First-principles data

We ran RPBE on r²SCAN geometries on Ga migration by the vacancy mechanism in ZrN (Fm-3m) (on N's site, paired with a vacancy of N) (remark: not checked against measurements) and found that its solute-vacancy binding energy (positive if they attract) is 0.16 eV.

We ran HSE06-D3(BJ) on r²SCAN+rVV10 geometries on a bilayer of GaSe-type GaInS2 (S-Ga-In-S from the bottom) on GaSe in AbbA AccA stacking (sites lettered from the bottom, anions in capitals, strained to a common lattice) (remark: not checked against measurements; sensitive to the layer spacing, which this method didn't relax) and found that its energy relative to AbbA BaaB stacking is 101.49 meV per unit cell.

When an O vacancy near the interface of Al2O3/SiO2 on Si(001) (1.4 Å into the amorphous SiO2 from interface 4, the lower (001) face of Si against SiO2, at a site bonded to 2 Si) is calculated with HSE06 hybrid DFT (remark: one site in one model; shallow levels aren't counted), the stable charge across the gap of Si is 0.00 e.

We ran r2SCAN meta-GGA on F on C's site at the C core of the basal 90° Shockley partial in SiC (P63mc) (4H polytype, Burgers vector 1/3⟨1-100⟩, line along ⟨11-20⟩, glide plane (0001), core structure: glide set, with the single-period reconstruction, one defect per 12.3 Å of line) and found that its distance from F to its nearest atom (at the core, charge +1) is 1.79 Å, its Löwdin charge of F (at the core, charge +1) is -0.39 e, its distance of its best site from the core's centre (charge +1) is 1.4 Å and its excess Voronoi volume of its best site in the clean core (charge +1) is -6.0 %.

We ran LAK on r²SCAN geometries on an O atom (bonded to 1 Ga and 3 Zn; 2.52 Å from the defect) at an O vacancy with one H 4.2 Å away (charge -1; as H on metal; the missing O was bonded to 1 Ga and 3 Zn; the metals nearest to the vacant site are Zn at 1.4 Å, Zn at 1.4 Å, Zn at 1.6 Å, Zn at 3.4 Å and Zn at 3.4 Å) in amorphous In-Ga-Zn oxide (In:Ga:Zn = 1:3:6) (remark: such values missed their lab check; a learned potential made the glass; metals trap two of the electrons, and in HSE06 such forms are almost never as stable as charge +1; the sign means little, as η is near 1) and found that its quadrupole coupling C_Q of ¹⁷O is 3.15 MHz.

We ran r2SCAN meta-GGA on monoclinic Hf0.5Zr0.5O2, space group P21/c, doped with terbium (18.8% of cation sites) and containing 4.69% compensating oxygen vacancies (relaxed lattice parameters and positions (zero stress), one Hf13Zr13Tb6O61 SQS, no configurational averaging) (remark: not checked against measurements; the polar phase is strongly distorted; a more distorted form of the stress-free polar phase is lower) and found that its energy relative to the polar Pca21 phase is -20.6 meV per formula unit.

When In2SSe (GaSe structure) bilayer, layers ordered S-In-In-Se then Se-In-In-S going up, under AbbA BccB → AbbA CaaC sliding (stacking sequence read from the bottom up, capital letters denote anions) is calculated with DFT-LDA (remark: not checked against measurements), the 2D elastic constant C11 of one layer is 61.6 N/m and the 2D elastic constant C12 of one layer is 17.8 N/m.

When platinum diffusion via vacancies in orthorhombic iridium monosilicide (Pnma) (Ir sublattice, paired with V_Ir, lattice parameters b < a < c) is calculated with optB86b-vdW on r²SCAN geometries (remark: the same calculation in r2SCAN missed its lab check; an upper bound), the activation energy of diffusion at a fixed vacancy concentration is 2.76 eV.

We ran PBEsol on HSE06 geometries on a nearest-neighbor Ta_Zr–Mg_Zr pair in monoclinic zirconia (P21/c) (charge 0, spin 1/2, about C1 symmetry, nucleus: Mg with 6 O at 2.08 to 2.24 Å, part of the defect, 2.18 Å from the atom with the most spin) (remark: this charge is never the stable one; the sign means little, as η is near 1) and found that its quadrupole coupling eQVzz/h of ²⁵Mg is -4.03 MHz.

We ran r2SCAN meta-GGA on (111) cleavage through a layer of substitutional Ru on Ir sites in cubic iridium (Fm-3m) (3.91 Ru atoms/nm² (1 per 4 primitive in-plane cells), charge-neutral supercell, cleavage plane between atomic layers 2.22 Å apart, Ru in the crystal prior to cleavage) (remark: may be of another magnetic state) and found that its Bader charge of Ru is 0.36 e, its shortest Ru-Ir distance is 2.707 Å and its expansion normal to the sheet is 0.02 Å.

When the recoil ejection of HfF from the surface of reconstructed bare monoclinic HfO2(001) with O then replaced by 2 F at 0.9 per nm² (outward-normal kick to the whole HfF group incl. shared ligands, 5 Hf-O and 1 F-Hf bonds to the surface, Hf 1.20 Å below the highest atom, 1.06 nm² cell, 0 K) is calculated with RPBE on r²SCAN geometries (remark: not checked against measurements), the frozen-atom removal energy (to take neutral HfF far away with every atom frozen) is 19.86 eV.

When MoO2F2* → MoO2F* + F* on Mo(110) precovered with 3.6 C2H5/nm² (lateral cell area: 1.12 nm²) is calculated with harmonic transition-state theory on rev-vdW-DF2 (remark: this method missed its lab check on clean surfaces' barriers; may be too fast, as any rise to the separated fragments isn't counted), the log10 of the forward rate constant in s⁻¹ (200 °C) is 7.7, the log10 of the forward rate constant in s⁻¹ (300 °C) is 8.6, the log10 of the forward rate constant in s⁻¹ (400 °C) is 9.3 and the log10 of the reaction probability per collision from the gas (300 °C, if the layer doesn't block it) is 0.0.